formula, space group, case, observed, theory, remark, result
chalcopyrite AgInS2, "I-42d, tetragonal", -, "band gap = 1.9 eV (chalcopyrite, 298 K, low-temperature form)", r2SCANh, -, calculated maximum gap around the Fermi energy 1.408 eV; calculated electronic gap between occupied and empty levels 1.408 eV
Cr4Ni, "Fmmm, orthorhombic", "(010) facet, 7.7 Å film", -, MEAM (force field), -, surface energy σ 2.13 J/m²
CsCl-type CaPd, -, -, -, r2SCAN-L, doubtful: it includes the strain energy of another functional's geometry, heat of formation -0.66 eV/atom
Ba2SrFeO6, "I4/m, tetragonal", "S replacing O (site 1 of 2), 1 in 24", -, HSE06, -, electronic density of states near the Fermi level (within about 0.4 eV) 0.111 states/eV per atom; spin polarisation in the vicinity of the Fermi level -96.98 %; M_tot per cell 16 μB; maximum local spin moment 2.649 μB
Nb5S2, "P-1, triclinic", "neutral C interstitial, 28-atom cell", -, HSEsol, -, electronic density of states near the Fermi level (within about 0.4 eV) 0.532 states/eV per atom
U2Ni12P7, "P-6, hexagonal", "La replacing U (18-fold site), 1 in 4", -, r²SCAN, doubtful, ΔE_sub -0.44 eV
1T-TiS2, "P-3m1, trigonal", "La replacing Ti, 1 in 9", -, HSE06+D3(BJ), -, ΔE_sub 0.82 eV
PdCu4Zn5, "P4/mmm, tetragonal", -, -, MACE-MPA-0 (machine-learned potential), -, C44 77.84 GPa; Poisson's ratio from the Hill-averaged bulk and shear moduli 0.364
BaAu2, "I4_1/amd, tetragonal", "(100) facet, 8.9 Å film", -, HSE12, -, electron work function 2.99 eV
Ca2Pt3AgGe4, P-4m2, "neutral Ca vacancy, 30-atom cell, from the pure elements", -, r²SCAN, -, defect formation enthalpy ΔHf 3.57 eV
ordered MgS0.25Te0.75, "Pmn2_1, orthorhombic", -, -, PBEsol, -, calculated maximum gap around the Fermi energy 2.365 eV; calculated electronic gap between occupied and empty levels 2.365 eV
V6IrGe, "Pm-3, cubic", "neutral Ir-site vacancy, 32-atom cell, from the pure elements", -, r²SCAN, -, defect formation enthalpy ΔHf 5.36 eV
AgInTe2, I-42d, "Zn substituting for In, 1 in 8", -, PET-OMat-S (machine-learned potential), -, ΔE_sub 0.20 eV
Nb2MoNi, "P4/mmm, tetragonal", "(110) facet, 9.1 Å film", -, HISS, doubtful, electronic density of states near the Fermi level (within about 0.2 eV) 0.517 states/eV per atom
IrPt2, P-3m1, "Ru substituting for Ir, 1 in 9", -, SevenNet-l3i5 (machine-learned potential), -, ΔE_sub 0.05 eV
TaNb3C2N2, P-6m2, "(11-20) surface, 6.0 Å film", -, HSE06, doubtful: it includes the strain energy of another functional's geometry, surface energy σ 3.12 J/m²